Calculated properties

## stepped silicon (001)-(2×1) surface, nonrebonded SB edge structure, all other surface sites capped by H, reaction SiCl3* + H* → SiCl2* + HCl(g) (elimination from an adsorbed fragment; the group's Cl leaves with the other site's H) at two neighbouring atoms of a step's edge (Si-SiCl3 and Si-H), 4.73 nm² supercell
transition-state theory on rev-vdW-DF2//r²SCAN+rVV10 results
remark: not checked against measurements; a lower path may exist
log₁₀ of the first-order rate constant for barrier crossing at 400 °C, in s⁻¹: -7.5
log₁₀ of the first-order rate constant for barrier crossing at 600 °C, in s⁻¹: -2.5
log₁₀ of the first-order rate constant for barrier crossing at 800 °C, in s⁻¹: 0.6
log₁₀ of the first-order rate constant for barrier crossing at 1000 °C, in s⁻¹: 2.8